At the mBJ level, ordered PbS₀.₃₇₅Se₀.₆₂₅ (Pm) ((001) in-plane biaxial strain of +1.6%) shows a computed band gap of 1.08 eV.

At the PBEsol level, lead(II) selenide (Fm-3m) (keeping the BaSe lattice) shows a computed band gap of 0.70 eV. As measured, unstrained PbSe (phase not stated) has a band gap of 0.27 eV (bulk).

At the PBE level, a two-dimensional crystal of ordered W₀.₅Mo₀.₅S₂ (strained +0.75% along both in-plane axes) shows a computed band gap of 1.79 eV.

At the r²SCAN+SOC level, Sn6Pb5Si (P1) shows a computed band gap of 0.00 eV.

At the PBE level, ordered PbS₀.₂Te₀.₈ (I4/mmm) ((001) in-plane biaxial strain of -1.5%) shows a computed band gap of 0.38 eV.

At the LAK level, Sn2NTe (Pmm2) shows a computed band gap of 0.00 eV.

At the PBEsol+D3(BJ) level, BiSbS₃ (Cm) shows a computed band gap of 0.55 eV.

According to PBE, Mo₃Mn₃Pt₂ (P-6m2) (uniaxially strained by +2.4% along [1-100]) has a computed band gap of 0.00 eV.